Computed values

compound	system	functional	remark	result
reaction 3/2 RuSi(s) + SiH3Cl(g) → 3/4 Ru2Si3(s) + 1/4 SiCl4(g) + 3/2 H2(g)	-	rev-vdW-DF2	not checked against measurements	ZPE-uncorrected reaction energy (electronic energies only) -0.65 eV; reaction free energy at 200 °C with each gas at 1 bar -0.96 eV; reaction free energy at 300 °C with each gas at 1 bar -1.01 eV; reaction free energy at 400 °C with each gas at 1 bar -1.07 eV
AlN(10-10) fully covered with Al–NH2 and N–H groups (one adsorbate per top-layer Al or N)	band of the symmetric N-H stretch of weakly hydrogen-bonded NH2 bonded to Al and Hf (one mode per cell) at the reacting site after the step N-H* + Hf(NMe2)4 → N-Hf(NMe2)3* + HNMe2, 0.9 nm² cell	PBEsol	the product may have lower forms	harmonic frequency 3241 cm-1
Mn substituting for Al at the (211) twin boundary in θ-CuAl2	2.71 solute atoms per nm²	r²SCAN	may include another fault beside the boundary	min. Mn-Al interatomic distance, d_min 2.62 Å; min. Mn-Cu interatomic distance, d_min 2.64 Å; net Bader charge of the Mn solute atom 0.41 e; Δδn (normal expansion, relative to clean GB) 0.00 Å; moment on the Mn solute atom 3.70 Bohr magnetons
β-Si3N4(0001) slab terminated by 6.0 NH2 and 6.0 NH per square nanometer of surface	C atom (in C4H10Al; bonded to 3 H and C; one of 2 alike) of the adsorbed product of the step N-H* + AlEt3 → N-AlEt2* + C2H6, coverage 0.67 per nm²	r2SCAN on r2SCAN+rVV10 geometries	the product may have lower forms	Bader charge on C in the ground state 0.01 e; Bader charge on core-ionised C, counting the hole's positive charge -1.07 e; increase in the adsorbate's Bader electron population with the core hole (an overestimate of the charge transfer) 0.11; range of initial-state C 1s core-level shifts among like atoms (max − min) 0.05 eV